DFT results

| crystal | case | functional | remark | result |
|---|---|---|---|---|
| amorphous In-Ga-Zn oxide (In:Ga:Zn = 3:1:2) | O atom (bonded to 4 Zn; 3.40 Å from the defect) at an O vacancy (charge +2; the missing O was bonded to 2 In and 2 Zn; nearest metals Zn at 2.1 Å, In at 2.4 Å, In at 2.5 Å, Zn at 2.5 Å and In at 3.2 Å) | LAK on r²SCAN geometries | such values missed their lab check; a learned potential made the glass | ¹⁷O quadrupole coupling C_Q (eQV_zz/h) -2.30 MHz |
| amorphous In-Ga-Zn-O (In:Ga:Zn = 2:1:1) | O atom (bonded to 3 In and 1 Zn; to 3 In and 1 Ga without the defect; 2.46 Å from the defect) at interstitial H (charge -1; as H on metal; nearest metals Ga at 1.5 Å, In at 2.3 Å, In at 2.9 Å, In at 3.1 Å and In at 3.3 Å) | HSE06 on r²SCAN geometries | such values missed their lab check; a learned potential made the glass; usually not the lowest form at this charge; includes a lasting rearrangement of the glass | ¹⁷O quadrupole coupling C_Q (eQV_zz/h) 2.81 MHz |
| a-InGaZnO4 (low density, 5.24 g/cc) | O atom (bonded to 1 In, 1 Ga and 1 Zn; 3.89 Å from the defect) at interstitial H (charge +1; as a hydroxyl; nearest metals Zn at 2.5 Å, Zn at 2.6 Å, Zn at 2.6 Å, In at 2.7 Å and In at 3.2 Å) | LAK on r²SCAN geometries | such values missed their lab check; a learned potential made the glass; includes a lasting rearrangement of the glass | ¹⁷O quadrupole coupling C_Q (eQV_zz/h) 5.18 MHz |
| Ga2O3 in the amorphous state | O atom (bonded to 3 Ga; 2.67 Å from the defect) at an O vacancy holding two H (charge 0; as two H on metals; the missing O was bonded to 3 Ga; nearest metals Ga at 1.6 Å, Ga at 1.8 Å, Ga at 2.7 Å, Ga at 2.8 Å and Ga at 3.4 Å) | HSE06 on r²SCAN geometries | such values missed their lab check; a learned potential made the glass | ¹⁷O quadrupole coupling C_Q (eQV_zz/h) 4.86 MHz |
| amorphous In-Ga-Zn-O (In:Ga:Zn = 2:1:3) | O atom (bonded to 2 In and 1 Ga; 3.10 Å from the defect) at an O vacancy (charge 0; the missing O was bonded to 2 In, 1 Ga and 1 Zn; nearest metals In at 1.9 Å, In at 2.2 Å, Ga at 2.4 Å, Zn at 3.0 Å and Zn at 3.4 Å) | HSE06 on r²SCAN geometries | such values missed their lab check; a learned potential made the glass; includes a lasting rearrangement of the glass | ¹⁷O quadrupole coupling C_Q (eQV_zz/h) 5.02 MHz |
| amorphous In-Ga-Zn-O (In:Ga:Zn = 2:3:1) | O atom (bonded to 2 Ga and 2 Zn; 3.97 Å from the defect) at interstitial H (charge +1; as a hydroxyl; nearest metals Ga at 2.4 Å, In at 2.4 Å, Zn at 2.5 Å, Ga at 2.6 Å and Ga at 2.9 Å) | r2SCAN meta-GGA | such values missed their lab check; a learned potential made the glass | ¹⁷O quadrupole coupling C_Q (eQV_zz/h) 3.69 MHz; asymmetry parameter η of the electric field gradient tensor 0.68 |
| amorphous In-Ga-Zn-O (In:Ga:Zn = 1:3:2) | O atom (bonded to 1 In, 1 Ga and 2 Zn at 1.91 to 2.23 Å), melt-quench model no. 5, without defects | HSE06 on r²SCAN geometries | such values missed their lab check; a learned potential made the glass | ¹⁷O quadrupole coupling C_Q (eQV_zz/h) 3.19 MHz |
| amorphous In-Ga-Zn-O (In:Ga:Zn = 5:1:3) | O atom (bonded to 2 In and 1 Zn; to 2 In and 2 Zn without the defect; 2.71 Å from the defect) at an O vacancy (charge +2; the missing O was bonded to 1 Ga and 2 Zn; nearest metals Zn at 2.4 Å, Ga at 2.5 Å, Zn at 2.7 Å, Zn at 3.0 Å and Zn at 3.4 Å) | LAK on r²SCAN geometries | such values missed their lab check; a learned potential made the glass; includes a lasting rearrangement of the glass | ¹⁷O quadrupole coupling C_Q (eQV_zz/h) 4.43 MHz |
| amorphous In-Ga-Zn-O (In:Ga:Zn = 2:1:2) | O atom (bonded to 2 In and 1 Ga; to 3 In and 1 Ga without the defect; 3.55 Å from the defect) at interstitial H (charge +1; as a hydroxyl; nearest metals Ga at 2.3 Å, Zn at 2.5 Å, In at 2.5 Å, Ga at 2.6 Å and Zn at 2.9 Å) | LAK on r²SCAN geometries | such values missed their lab check; a learned potential made the glass | ¹⁷O quadrupole coupling C_Q (eQV_zz/h) -4.27 MHz |
| amorphous In-Ga-Zn oxide (In:Ga:Zn = 1:1:4) | O atom (bonded to 4 Zn at 1.93 to 2.02 Å), defect-free, quenched sample 1 | HSE06 on r²SCAN geometries | such values missed their lab check; a learned potential made the glass | ¹⁷O quadrupole coupling C_Q (eQV_zz/h) -2.73 MHz |
| amorphous indium zinc oxide with an atomic In:Zn ratio of 1:2 | O atom (bonded to 1 In and 3 Zn; 2.72 Å from the defect) at an O vacancy holding one H (charge -1; as H on metal; the missing O was bonded to 4 In; nearest metals In at 1.9 Å, In at 2.2 Å, In at 2.3 Å, In at 2.7 Å and Zn at 2.9 Å) | LAK on r²SCAN geometries | such values missed their lab check; a learned potential made the glass; it may ionize in a larger cell; metals trap two of the electrons, and in HSE06 such forms are almost never as stable as charge +1 | ¹⁷O quadrupole coupling C_Q (eQV_zz/h) 3.79 MHz |
| amorphous In-Zn oxide (In:Zn = 1:1) | O atom (bonded to 2 In and 2 Zn; 3.70 Å from the defect) at an O vacancy (charge 0; the missing O was bonded to 3 In; nearest metals In at 1.8 Å, In at 1.9 Å, In at 2.7 Å, Zn at 3.0 Å and Zn at 3.3 Å) | r2SCAN meta-GGA | such values missed their lab check; a learned potential made the glass | ¹⁷O quadrupole coupling C_Q (eQV_zz/h) -1.55 MHz; asymmetry parameter η of the electric field gradient tensor 0.59 |